First-principles data

- beta1-Cu₃Al [Fm3̄m], hole carriers: r2SCAN with spin–orbit coupling (remark: The undoped crystal's own electrons and holes change the coefficient by 10 μV/K or more up to 10²¹ per cm³ at 300 K, up to 10²¹ at 600 K and up to 10²¹ at 900 K, and the second set's often at heavier doping and lower temperature too. Those values hang on the overlap, and on giving electrons and holes the same relaxation time. r2SCAN can close a real gap) thermopower S with 1e+18 carriers/cm³ at 300 K 0 μV K⁻¹, thermopower S with 1e+19 carriers/cm³ at 300 K 0 μV K⁻¹, thermopower S with 1e+20 carriers/cm³ at 300 K 0 μV K⁻¹, thermopower S with 1e+21 carriers/cm³ at 300 K 0 μV K⁻¹
- KAlAs₂O₇ [P1̄], electron transport: HSE06 with spin–orbit coupling thermopower S with 1e+18 carriers/cm³ at 300 K -401 μV K⁻¹, thermopower S with 1e+19 carriers/cm³ at 300 K -210 μV K⁻¹, thermopower S with 1e+20 carriers/cm³ at 300 K -67 μV K⁻¹
- SrYAgS₃ [C2/m], electron transport: r2SCAN with spin–orbit coupling thermopower S with 1e+18 carriers/cm³ at 300 K -406 μV K⁻¹, thermopower S with 1e+19 carriers/cm³ at 300 K -216 μV K⁻¹, thermopower S with 1e+20 carriers/cm³ at 300 K -71 μV K⁻¹
- strontium chlorate (Sr(ClO₃)₂) [Fdd2], hole carriers: HSE06 with spin–orbit coupling (remark: The holes are so heavy that they may hop rather than move in bands, which the calculation assumes) thermopower S with 1e+18 carriers/cm³ at 300 K 774 μV K⁻¹, thermopower S with 1e+19 carriers/cm³ at 300 K 576 μV K⁻¹, thermopower S with 1e+20 carriers/cm³ at 300 K 378 μV K⁻¹, thermopower S with 1e+21 carriers/cm³ at 300 K 189 μV K⁻¹